Q: What does DD-r2SCANH give for Al2ZnSiO6 (R3)?
A: The calculated minimum vertical band gap is 8.613 eV.

Q: What does PBEsol give for CdHgSSe (Pmm2)?
A: The average volume per atom is 27 Å^3/atom.